DFT results

A neutral Zn vacancy in YZnRhGe2 [I-4m2] (25-atom cell, from the pure elements) was studied in PBEsol, where its formation energy equals 0.4 eV.
Within r2SCAN, a v_Sr^{0} center (site 2 of 2) in ordered Sr0.8Ca0.2Te [I4/mmm] (relative to the pure elements, supercell of 30 atoms) is found to have a formation energy of 6.3 eV.
Within PET-MAD-S 1.6 (machine-learned potential), a v_Nb^{0} center (14-fold site) in PdNb3Ti4 [Pmmm] (relative to the pure elements, supercell of 32 atoms) is found to have a formation energy of 1.9 eV.
A v_As^{0} center in Al3GaN3As [P3m1] (relative to the pure elements, supercell of 32 atoms) was studied in mBEEF (remark: doubtful: it includes the strain energy of another functional's geometry), where its formation energy equals -0.4 eV.
A v_O^{0} center (5-fold site) in NbSr6O8 [Fm-3m] (relative to the pure elements, supercell of 30 atoms) was studied in N12, where its formation energy equals 6.1 eV.
Within MS-PBEl, a H_i^{0} center in NiB [C2/c] (32-atom supercell, B-rich conditions) (remark: doubtful: it includes the strain energy of another functional's geometry) is found to have a formation energy of 1.4 eV.
A v_Al^{0} center (next to 4 P) in Al8NP7 [P-4m2] (relative to the pure elements, supercell of 64 atoms) was studied in r2SCAN, where its formation energy equals 5.4 eV.
Within PET-OMat-S (machine-learned potential), a neutral Fe vacancy in GdFe2B2 [I4/mmm] (25-atom cell, from the pure elements) is found to have a formation energy of 2.7 eV.
A v_Zr^{0} center (8-fold site) in Pb3Zr5P [P63/mcm] (relative to the pure elements, supercell of 36 atoms) was studied in MACE-MPA-0 (machine-learned potential), where its formation energy equals 1.4 eV.
Within PBEsol, a v_Al^{0} center (site 1 of 2) in AlGa2P3 [Cm] (relative to the pure elements, supercell of 36 atoms) (remark: doubtful) is found to have a formation energy of 4.9 eV.
Within rVV10, a neutral Se-on-S antisite (site 2 of 2) in W2SSe3 [P3m1] (48-atom cell, from the pure elements) is found to have a formation energy of 0.6 eV.
Within r2SCAN, a Mg_i^{0} center in HgCd3Mg2Te6 [P-4m2] (relative to the pure elements, supercell of 24 atoms) (remark: doubtful) is found to have a formation energy of -0.4 eV.
A v_P^{0} center in CoPTe [Pmn21] (relative to the pure elements, supercell of 24 atoms) was studied in PBEsol, where its formation energy equals 2.4 eV.
Within r2SCAN, a He_i^{0} center in ZrMnO3 [R3c] (relative to the pure elements, supercell of 40 atoms) is found to have a formation energy of 1.1 eV.
Within BLYP, a neutral Te interstitial in HfPtPd2Te8 [P3m1] (36-atom cell, from the pure elements) (remark: doubtful: it includes the strain energy of another functional's geometry) is found to have a formation energy of 2.0 eV.
Within r2SCAN+rVV10, a neutral Sn-on-Ge antisite in a sheet of Ge2SnF8 (33-atom cell, from the pure elements) is found to have a formation energy of -0.9 eV.